Simulation summary

Compound; Space group; Case; Functional; Remark; Energy relative to the Pnma structure [meV/atom]
NbPO5; P4/nmm; initial space group P4/n; DFT-LDA; doubtful: it includes the strain energy of another functional's geometry; -2.13